Simulation summary

| Compound | Method | Remark | Segregation energy from its most stable site in bulk Al (negative if bound) [eV] |
|---|---|---|---|
| GB diffusion of Ni in fcc Al, Σ9 (221)[1-10] symmetric tilt boundary | GGA-PBEsol | the same calculation in r2SCAN missed its lab check | -0.81 |